DFT results

Within r2SCAN's bands fitted to HSE06's (with spin-orbit coupling), γ-Sn3N4 is found to have a band gap used in the calculation (HSE06 with spin-orbit coupling) of 1.78 eV.
Al4O9B2 (#36) (temperature: 300, bands: hse06, carriers: holes, doping: 19) was studied in r2SCAN's bands fitted to HSE06's (with spin-orbit coupling), where its band gap used in the calculation (HSE06 with spin-orbit coupling) equals 7.19 eV.
Within r2SCAN's bands fitted to HSE06's (with spin-orbit coupling), Na3SbS3 (#198) is found to have a band gap used in the calculation (HSE06 with spin-orbit coupling) of 3.17 eV.
Within r2SCAN's bands fitted to HSE06's (with spin-orbit coupling), AlPN2 (#9) (temperature: 300, bands: hse06, carriers: holes, doping: 19) is found to have a band gap used in the calculation (HSE06 with spin-orbit coupling) of 3.15 eV.
Within r2SCAN's bands fitted to HSE06's (with spin-orbit coupling), Lu4C3 (#220) (temperature: 600, bands: hse06, carriers: electrons, doping: 19) is found to have a band gap used in the calculation (HSE06 with spin-orbit coupling) of 1.26 eV.
cubic Hf3N4 (temperature: 300, bands: hse06, carriers: electrons, doping: 19) was studied in r2SCAN's bands fitted to HSE06's (with spin-orbit coupling), where its band gap used in the calculation (HSE06 with spin-orbit coupling) equals 1.83 eV.
NaScS2 (P63/mmc) (temperature: 300, bands: hse06, carriers: holes, doping: 19) was studied in r2SCAN's bands fitted to HSE06's (with spin-orbit coupling), where its band gap used in the calculation (HSE06 with spin-orbit coupling) equals 2.67 eV.
Within r2SCAN's bands fitted to HSE06's (with spin-orbit coupling), SrLiN (#131) (temperature: 300, bands: hse06, carriers: holes, doping: 19) is found to have a band gap used in the calculation (HSE06 with spin-orbit coupling) of 1.15 eV.
Within r2SCAN's bands fitted to HSE06's (with spin-orbit coupling), TeO2 (#14) (temperature: 300, bands: hse06, carriers: holes, doping: 19) is found to have a band gap used in the calculation (HSE06 with spin-orbit coupling) of 3.43 eV.
Within r2SCAN's bands fitted to HSE06's (with spin-orbit coupling), Cd2AgLuSe4 (#156) (temperature: 300, bands: hse06, carriers: electrons, doping: 19) is found to have a band gap used in the calculation (HSE06 with spin-orbit coupling) of 1.62 eV.
BiNaCs2Br6 (#87) (temperature: 300, bands: hse06, carriers: holes, doping: 19) was studied in r2SCAN's bands fitted to HSE06's (with spin-orbit coupling), where its band gap used in the calculation (HSE06 with spin-orbit coupling) equals 3.13 eV.
Within r2SCAN's bands fitted to HSE06's (with spin-orbit coupling), ScAgSe2 (#166) (temperature: 600, bands: hse06, carriers: electrons, doping: 19) is found to have a band gap used in the calculation (HSE06 with spin-orbit coupling) of 1.76 eV.
Within r2SCAN's bands fitted to HSE06's (with spin-orbit coupling), SnICl (#62) (temperature: 300, bands: hse06, carriers: holes, doping: 19) is found to have a band gap used in the calculation (HSE06 with spin-orbit coupling) of 2.96 eV.